DFT results

r2SCAN+rVV10 gives eta-carbide-type Cu2Ti4O a ΔE_f of -1.00 eV per atom. PET-MAD-S 1.6 (machine-learned potential) gives TaV4Mo5 (P4/mmm) a compression modulus of 174 GPa.